Simulation summary

formula; functional; remark; result
ring cleavage of surface-bound cyclo[C(CH2CH3)(O)CHCHCHCH] to give the open-chain species CH3CH2C(O)CHCHCHCH* on Co(0001); harmonic transition-state theory on rev-vdW-DF2; this method missed its lab check on barriers; "log10 of the forward rate constant in s⁻¹ (200 °C) 8.9; log10 of the forward rate constant in s⁻¹ (300 °C) 9.6; log10 of the forward rate constant in s⁻¹ (400 °C) 10.1; log10 of the backward rate constant in s⁻¹ (300 °C) 6.9"
the reaction CH3O* → CH3* + O* on Ni(111); harmonic transition-state theory on rev-vdW-DF2; this method missed its lab check on barriers; "log10 of the forward rate constant in s⁻¹ (200 °C) 0.0; log10 of the forward rate constant in s⁻¹ (300 °C) 2.3; log10 of the forward rate constant in s⁻¹ (400 °C) 3.9; log10 of the backward rate constant in s⁻¹ (300 °C, per site at unit coverages) -1.1"
loss of one H atom from adsorbed CH3CHCH2 to the Rh(111) surface, leaving CH3CHCH* and H*; harmonic transition-state theory on optB88-vdW//rev-vdW-DF2; the same calculation in rev-vdW-DF2 missed its lab check on barriers; "log10 of the forward rate constant in s⁻¹ (200 °C) 8.3; log10 of the forward rate constant in s⁻¹ (300 °C) 9.1; log10 of the forward rate constant in s⁻¹ (400 °C) 9.7; log10 of the backward rate constant in s⁻¹ (300 °C, per site at unit coverages) 8.2; log10 of the reaction probability per collision from the gas (300 °C) 0.0"
reaction Nb(CH3NCH2)(N(CH3)2)* → Nb(N(CH3)2)* + CH3NCH2* on Si-terminated NbSi2(10-12); harmonic transition-state theory on rev-vdW-DF2; "this method missed its lab check on barriers; the saddle has no imaginary mode on a rigid slab"; "log10 of the forward rate constant in s⁻¹ (200 °C) 1.4; log10 of the forward rate constant in s⁻¹ (300 °C) 3.6; log10 of the forward rate constant in s⁻¹ (400 °C) 5.1; log10 of the backward rate constant in s⁻¹ (300 °C, per site at unit coverages) 4.1"
loss of one H atom from adsorbed CNH2 to the Cu(111) surface, leaving CNH* and H*; harmonic transition-state theory on optB88-vdW//rev-vdW-DF2; the same calculation in rev-vdW-DF2 missed its lab check on barriers; "log10 of the forward rate constant in s⁻¹ (200 °C) -1.1; log10 of the forward rate constant in s⁻¹ (300 °C) 1.3; log10 of the forward rate constant in s⁻¹ (400 °C) 3.1; log10 of the backward rate constant in s⁻¹ (300 °C, per site at unit coverages) -0.3"
the reaction SiI3N(CH3)2* → SiI2N(CH3)2* + I* on Si-terminated C49-TiSi2(021) (axes a < c < b); harmonic transition-state theory on r2SCAN+rVV10//rev-vdW-DF2; the same calculation in rev-vdW-DF2 missed its lab check on barriers; "log10 of the forward rate constant in s⁻¹ (200 °C) 10.4; log10 of the forward rate constant in s⁻¹ (300 °C) 10.9; log10 of the forward rate constant in s⁻¹ (400 °C) 11.3; log10 of the backward rate constant in s⁻¹ (300 °C, per site at unit coverages) -4.3; log10 of the reaction probability per collision from the gas (300 °C) -1.3"
the reaction C2H2* → 2 CH* on Al-terminated Al3Ta(110); harmonic transition-state theory on RPBE//rev-vdW-DF2; -; "log10 of the forward rate constant in s⁻¹ (200 °C) 3.8; log10 of the forward rate constant in s⁻¹ (300 °C) 5.5; log10 of the forward rate constant in s⁻¹ (400 °C) 6.7; log10 of the backward rate constant in s⁻¹ (300 °C, per site at unit coverages) 7.0; log10 of the reaction probability per collision from the gas (300 °C) -1.7"
CH3CHCHC* → CH3CCHC* + H* on Si-terminated HfSi(210) (b < c < a); harmonic transition-state theory on r2SCAN+rVV10//rev-vdW-DF2; the same calculation in rev-vdW-DF2 missed its lab check on barriers; "log10 of the forward rate constant in s⁻¹ (200 °C) 2.5; log10 of the forward rate constant in s⁻¹ (300 °C) 4.4; log10 of the forward rate constant in s⁻¹ (400 °C) 5.6; log10 of the backward rate constant in s⁻¹ (300 °C, per site at unit coverages) 4.4"
surface reaction CH2CH(ads) → CH2C(ads) + H(ads) on ScSi(010) with mixed Sc/Si termination (c < a < b); harmonic transition-state theory on optB88-vdW//rev-vdW-DF2; the same calculation in rev-vdW-DF2 missed its lab check on barriers; "log10 of the forward rate constant in s⁻¹ (200 °C) 4.8; log10 of the forward rate constant in s⁻¹ (300 °C) 6.2; log10 of the forward rate constant in s⁻¹ (400 °C) 7.2; log10 of the backward rate constant in s⁻¹ (300 °C, per site at unit coverages) 6.2"
dissociation of adsorbed BN into adsorbed B and N on Al/Co-terminated CoAl(110); harmonic transition-state theory on r2SCAN+rVV10//rev-vdW-DF2; "the same calculation in rev-vdW-DF2 missed its lab check on barriers; the slab's lower magnetic state isn't used"; "log10 of the forward rate constant in s⁻¹ (200 °C) -2.0; log10 of the forward rate constant in s⁻¹ (300 °C) 0.7; log10 of the forward rate constant in s⁻¹ (400 °C) 2.5; log10 of the backward rate constant in s⁻¹ (300 °C, per site at unit coverages) 0.6"
surface reaction NH3* + I* → NH2* + HI* on the Si-terminated NiSi2(111) surface; harmonic transition-state theory on optB88-vdW//rev-vdW-DF2; "the same calculation in rev-vdW-DF2 missed its lab check on barriers; a lower minimum lies just before the saddle"; "log10 of the forward rate constant in s⁻¹ (200 °C, per site at unit coverages) 4.4; log10 of the forward rate constant in s⁻¹ (300 °C, per site at unit coverages) 6.2; log10 of the forward rate constant in s⁻¹ (400 °C, per site at unit coverages) 7.4"
decomposition of chemisorbed or physisorbed CH3C(CH2)CH2 to surface-bound CH3C(CH)CH2 and H on Al/Ir-terminated IrAl(110); harmonic transition-state theory on RPBE//rev-vdW-DF2; -; "log10 of the forward rate constant in s⁻¹ (200 °C) 7.6; log10 of the forward rate constant in s⁻¹ (300 °C) 8.6; log10 of the forward rate constant in s⁻¹ (400 °C) 9.3; log10 of the backward rate constant in s⁻¹ (300 °C, per site at unit coverages) 7.1"
loss of one H atom from adsorbed CNH to the Ru(10-11) surface, leaving CN* and H*; harmonic transition-state theory on rev-vdW-DF2; this method missed its lab check on barriers; "log10 of the forward rate constant in s⁻¹ (200 °C) 6.6; log10 of the forward rate constant in s⁻¹ (300 °C) 7.8; log10 of the forward rate constant in s⁻¹ (400 °C) 8.6; log10 of the backward rate constant in s⁻¹ (300 °C, per site at unit coverages) 4.2"
reaction MoCp2* → Mo(cyclo[CCHCHCHCH])(Cp)* + H* on Mo(110); harmonic transition-state theory on RPBE//rev-vdW-DF2; -; "log10 of the forward rate constant in s⁻¹ (200 °C) 5.0; log10 of the forward rate constant in s⁻¹ (300 °C) 6.4; log10 of the forward rate constant in s⁻¹ (400 °C) 7.4; log10 of the backward rate constant in s⁻¹ (300 °C, per site at unit coverages) -0.3"
surface reaction HCHO* → CH2* + O* on the Si-terminated PtSi(011) surface (axes b < a < c); harmonic transition-state theory on r2SCAN+rVV10//rev-vdW-DF2; the same calculation in rev-vdW-DF2 missed its lab check on barriers; "log10 of the forward rate constant in s⁻¹ (200 °C) 2.8; log10 of the forward rate constant in s⁻¹ (300 °C) 4.8; log10 of the forward rate constant in s⁻¹ (400 °C) 6.1; log10 of the reaction probability per collision from the gas (300 °C) 0.0"
reaction W((CH3)3CN)2(N(CH3)2)2* + O* → W(CH3C(CH2)(CH3)N)((CH3)3CN)(N(CH3)2)2* + OH* on W(110); harmonic transition-state theory on RPBE//rev-vdW-DF2; -; "log10 of the forward rate constant in s⁻¹ (200 °C, per site at unit coverages) -3.6; log10 of the forward rate constant in s⁻¹ (300 °C, per site at unit coverages) -0.8; log10 of the forward rate constant in s⁻¹ (400 °C, per site at unit coverages) 1.2; log10 of the backward rate constant in s⁻¹ (300 °C, per site at unit coverages) 5.7"
reaction between surface-bound ZnF and H that leaves Zn and HF adsorbed on the (111) plane of iridium; harmonic transition-state theory on RPBE//rev-vdW-DF2; "the saddle is only one stage's, and another may be higher; DFT didn't follow the whole path"; "log10 of the forward rate constant in s⁻¹ (200 °C, per site at unit coverages) 2.8; log10 of the forward rate constant in s⁻¹ (300 °C, per site at unit coverages) 4.4; log10 of the forward rate constant in s⁻¹ (400 °C, per site at unit coverages) 5.5; log10 of the backward rate constant in s⁻¹ (300 °C, per site at unit coverages) 11.3"
TiI4* + AlI2* → AlI3* + TiI3* on Al3Ti(110) (Al termination); harmonic transition-state theory on rev-vdW-DF2; "this method missed its lab check on barriers; close to its periodic image, so may depend on the cell's size; further bonds break past the saddle"; "log10 of the forward rate constant in s⁻¹ (200 °C, per site at unit coverages) 10.1; log10 of the forward rate constant in s⁻¹ (300 °C, per site at unit coverages) 10.5; log10 of the forward rate constant in s⁻¹ (400 °C, per site at unit coverages) 10.8; log10 of the backward rate constant in s⁻¹ (300 °C, per site at unit coverages) 9.3"
decomposition of chemisorbed or physisorbed Rh(CH2CHCH2)3 to surface-bound Rh(CH2CHCH2)2(CH2CHCH) and H on Al/Rh-terminated RhAl(110); harmonic transition-state theory on r2SCAN+rVV10//rev-vdW-DF2; "the same calculation in rev-vdW-DF2 missed its lab check on barriers; the barrier may be too low, as DFT didn't follow the whole path"; "log10 of the forward rate constant in s⁻¹ (200 °C) 7.7; log10 of the forward rate constant in s⁻¹ (300 °C) 8.6; log10 of the forward rate constant in s⁻¹ (400 °C) 9.3; log10 of the backward rate constant in s⁻¹ (300 °C, per site at unit coverages) -7.3; log10 of the reaction probability per collision from the gas (300 °C) -0.3"
elementary step SiHI3* + * → SiHI2* + I* on TaSi2(10-12) with Si termination; harmonic transition-state theory on rev-vdW-DF2; this method missed its lab check on barriers; "log10 of the forward rate constant in s⁻¹ (200 °C) 10.5; log10 of the forward rate constant in s⁻¹ (300 °C) 10.8; log10 of the forward rate constant in s⁻¹ (400 °C) 11.1; log10 of the reaction probability per collision from the gas (300 °C) -0.8"
the reaction SiFI3* → SiI3* + F* on Ni/Si-terminated NiSi(111); harmonic transition-state theory on rev-vdW-DF2; "this method missed its lab check on barriers; the path may rise further; only an estimate, as no saddle converged; further bonds break past the saddle"; "log10 of the forward rate constant in s⁻¹ (200 °C) 9.4; log10 of the forward rate constant in s⁻¹ (300 °C) 9.9; log10 of the forward rate constant in s⁻¹ (400 °C) 10.3; log10 of the backward rate constant in s⁻¹ (300 °C, per site at unit coverages) -4.4; log10 of the reaction probability per collision from the gas (300 °C) -1.5"
conversion of adsorbed Mo(NH)Br3 to adsorbed Mo(HBr)NBr2 on Mo/N-terminated β-Mo2N(001); harmonic transition-state theory on rev-vdW-DF2; "this method missed its lab check on barriers; the program warned about an electronic state"; "log10 of the forward rate constant in s⁻¹ (200 °C) -13.1; log10 of the forward rate constant in s⁻¹ (300 °C) -8.3; log10 of the forward rate constant in s⁻¹ (400 °C) -4.9"
surface reaction Ir(CH2CHCH2)3* → Ir(CH2CHCH2)2(CH2CHCH)* + H* on the Si-terminated IrSi(011) surface (axes b < a < c); harmonic transition-state theory on optB88-vdW//rev-vdW-DF2; the same calculation in rev-vdW-DF2 missed its lab check on barriers; "log10 of the forward rate constant in s⁻¹ (200 °C) 2.5; log10 of the forward rate constant in s⁻¹ (300 °C) 4.4; log10 of the forward rate constant in s⁻¹ (400 °C) 5.7; log10 of the backward rate constant in s⁻¹ (300 °C, per site at unit coverages) -3.3; log10 of the reaction probability per collision from the gas (300 °C) 0.0"
SiH2OH_ads → SiHOH_ads + H_ads on silicon-terminated tetragonal MoSi2(112); harmonic transition-state theory on RPBE//rev-vdW-DF2; the barrier may be too low, as DFT didn't follow the whole path; "log10 of the forward rate constant in s⁻¹ (200 °C) 6.9; log10 of the forward rate constant in s⁻¹ (300 °C) 7.9; log10 of the forward rate constant in s⁻¹ (400 °C) 8.7; log10 of the backward rate constant in s⁻¹ (300 °C, per site at unit coverages) 4.1"
Al(CH3)3F* + RuF4* → Al(CH3)2F* + Ru(CH3)F4* on RuAl(100) (Al termination); harmonic transition-state theory on optB88-vdW//rev-vdW-DF2; "the same calculation in rev-vdW-DF2 missed its lab check on barriers; the barrier may be too low, as DFT didn't follow the whole path; only an estimate, as no saddle converged"; "log10 of the forward rate constant in s⁻¹ (200 °C, per site at unit coverages) 3.1; log10 of the forward rate constant in s⁻¹ (300 °C, per site at unit coverages) 4.9; log10 of the forward rate constant in s⁻¹ (400 °C, per site at unit coverages) 6.1; log10 of the backward rate constant in s⁻¹ (300 °C, per site at unit coverages) 4.6"
the reaction SiH4* → SiH3* + H* on Si-terminated MnP-type RhSi(011) (axes b < a < c); harmonic transition-state theory on RPBE//rev-vdW-DF2; the reactant is unbound in this method, so this means little; "log10 of the forward rate constant in s⁻¹ (200 °C) 12.5; log10 of the forward rate constant in s⁻¹ (300 °C) 12.6; log10 of the forward rate constant in s⁻¹ (400 °C) 12.7"
reaction C2H6* → C2H5* + H* on Si-terminated ZrSi2(021) (axes c < a < b); harmonic transition-state theory on optB88-vdW//rev-vdW-DF2; "the same calculation in rev-vdW-DF2 missed its lab check on barriers; the barrier may be too low, as DFT didn't follow the whole path"; "log10 of the forward rate constant in s⁻¹ (200 °C) -1.1; log10 of the forward rate constant in s⁻¹ (300 °C) 0.9; log10 of the forward rate constant in s⁻¹ (400 °C) 2.4; log10 of the backward rate constant in s⁻¹ (300 °C, per site at unit coverages) -3.9; log10 of the reaction probability per collision from the gas (300 °C) -10.8"
HI(ads) + O(ads) → OH(ads) + I(ads) on Al/Ni-terminated NiAl(110); harmonic transition-state theory on r2SCAN+rVV10//rev-vdW-DF2; "the same calculation in rev-vdW-DF2 missed its lab check on barriers; no saddle, as the path falls straight to the products"; "log10 of the forward rate constant in s⁻¹ (200 °C, per site at unit coverages) 11.7; log10 of the forward rate constant in s⁻¹ (300 °C, per site at unit coverages) 11.7; log10 of the forward rate constant in s⁻¹ (400 °C, per site at unit coverages) 11.6; log10 of the backward rate constant in s⁻¹ (300 °C, per site at unit coverages) 1.1"
splitting of W(CH2)(CH3)* into W(CH3)* and CH2* on the tetragonal WSi2(112) surface with silicon as the outermost layer; harmonic transition-state theory on rev-vdW-DF2; this method missed its lab check on barriers; "log10 of the forward rate constant in s⁻¹ (200 °C) 1.0; log10 of the forward rate constant in s⁻¹ (300 °C) 3.2; log10 of the forward rate constant in s⁻¹ (400 °C) 4.8"
reaction Ta(N(CH3)2)* → Ta* + N(CH3)2* on N-terminated ε-TaN(10-11); harmonic transition-state theory on r2SCAN+rVV10//rev-vdW-DF2; the same calculation in rev-vdW-DF2 missed its lab check on barriers; "log10 of the forward rate constant in s⁻¹ (200 °C) 0.0; log10 of the forward rate constant in s⁻¹ (300 °C) 2.0; log10 of the forward rate constant in s⁻¹ (400 °C) 3.5; log10 of the backward rate constant in s⁻¹ (300 °C, per site at unit coverages) 6.9"
cleavage of hydrogen from surface-bound CH2NH, with CHNH and H both staying adsorbed, on θ-CuAl2(001) terminated by aluminum; harmonic transition-state theory on RPBE//rev-vdW-DF2; -; "log10 of the forward rate constant in s⁻¹ (200 °C) 0.1; log10 of the forward rate constant in s⁻¹ (300 °C) 2.5; log10 of the forward rate constant in s⁻¹ (400 °C) 4.1; log10 of the backward rate constant in s⁻¹ (300 °C, per site at unit coverages) 7.7; log10 of the reaction probability per collision from the gas (300 °C) -0.1"
reaction Al(CH3CH(CH2)CH3)2* + TiCpCl3* → Al(CH3CH(CH2)CH3)2Cl* + TiCpCl2* on Al-terminated γ-TiAl(110); harmonic transition-state theory on RPBE//rev-vdW-DF2; "may include the slab's own magnetism; only an estimate, as no saddle converged"; "log10 of the forward rate constant in s⁻¹ (200 °C, per site at unit coverages) 1.6; log10 of the forward rate constant in s⁻¹ (300 °C, per site at unit coverages) 3.3; log10 of the forward rate constant in s⁻¹ (400 °C, per site at unit coverages) 4.5; log10 of the backward rate constant in s⁻¹ (300 °C, per site at unit coverages) 1.1"